[r²SCAN] Ag2CuAsS4 (space group No. 82): calculated band gap = 0.59 eV